- ordered Zr₀.₅Ti₀.₅C (space group Pmmn), (010) slab, slab thickness = 6.8 Å: PBEsol work function 4.2 eV
- ordered Ga₀.₅Al₁.₅BN₃ (space group Cm), neutral aluminum-site vacancy (V_Al) (site 2 of 3), 36-atom supercell, elemental reference states: r2SCAN (remark: doubtful: it includes the strain energy of another functional's geometry) formation energy 8.0 eV
- ordered PbS₀.₅Te₀.₅ (space group P4/mmm): PET-MAD-S 1.6 (machine-learned potential) volume 31 Å³/atom
- PbSi5C6 (space group P3m1), neutral C vacancy (site 1 of 6), 36-atom cell: PBE largest shift of a host atom 0.143 Å